DFT results

Within PBEsol, SiC [Imm2] (-4.5% biaxial strain in the (001) plane, other dimensions held) is found to have a ΔE vs. the undeformed cell of 68.98 meV/atom and an avg. in-plane stress (+ = tension) of -23.81 GPa.
HfZrNiSi4 [Cmcm] was studied in PBE, where its net spin moment equals 0.0 μB/atom.
VNb₄RuN₆ [No. 156] was studied in PBE, where its near-Fermi-level density of states (DOS, window half-width ≈ 0.4 eV) equals 0.534 states/eV per atom.
Sr2CoMnO5 [Ima2] was studied in r2SCAN, where its calculated lowest unoccupied minus highest occupied band energy on the Brillouin-zone sampling grid (can exceed the band gap, 0 if smaller than 0.1 eV) equals 0.00 eV.
PbSiCSn [No. 25] (-2% axial strain in the [010] direction) was studied in LDA, where its near-Fermi-level density of states (DOS, window half-width ≈ 0.2 eV) equals 0.262 states/eV per atom and its ⟨v_F⟩ equals 9.026 10⁵ m/s.
Pb₂KBr₅ [No. 140] was studied in SCAN (remark: doubtful), where its average electron effective mass equals 0.49 m_e.
Within PBEsol, ordered CdS₀.₅Se₀.₅ [No. 156] (biaxially strained by -0.5% in the (0001) plane) is found to have a direction-averaged hole mass m_h (harmonic mean) of 0.216 m_e, a ΔE vs. the undeformed cell of 0.393 meV/atom and an avg. in-plane stress (+ = tension) of -0.450 GPa.
Within SevenNet-l3i5+D3(BJ) (machine-learned potential), Al₂Ga₆TeSe₇ [No. 156] (biaxially strained by +1% in the (10-10) plane) is found to have an average volume per atom of 26 Å³ per atom.
GaScY₂N₄ [No. 166] (-3% axial strain in the [1-100] direction) was studied in mBJ, where its direction-averaged hole mass m_h (harmonic mean) equals 0.729 m_e.
Cu₂SnCdSe₄ [No. 5] was studied in PBE+D3(BJ), where its formation energy equals -0.2 eV per atom.
hcp iridium [No. 194] was studied in PBEsol, where its near-Fermi-level density of states (DOS, window half-width ≈ 0.2 eV) equals 1.113 states/eV per atom and its ⟨v_F⟩ equals 5.826 10⁵ m/s.
Within r2SCAN, NbTaSi2 [P4/mmm] (on the lattice of HfTaSi2) is found to have a mean nearest-neighbour distance of 2.609 Å and a ⟨d⟩ from the Nb site to its 6 NNs of 2.614 Å.
Within MACE-MPA-0 (machine-learned potential), CuNa₂KO₂ [No. 107] is found to have a formation energy of -1.2 eV per atom.
Within MACE-MPA-0 (machine-learned potential), ZnGeSi₂N₄ [No. 82] (remark: without LO-TO splitting) is found to have a highest Γ-point phonon frequency of 872 cm⁻¹.
ordered W₀.₅Mo₀.₅S₂ [No. 187] (biaxially strained by +2% in the (0001) plane) was studied in GFN1-xTB (tight binding) (remark: doubtful: it relaxed to a cell whose proportions differ from the given one's by over 8%), where its minimum optical phonon frequency ω_min at the Γ point (imaginary modes negative) equals 21.85 cm⁻¹.
Within AM05, Zn3CdSn2O8 [Pm] (-2.4% uniaxial strain along [001]) is found to have a calculated E_g (direct) of 0.797 eV.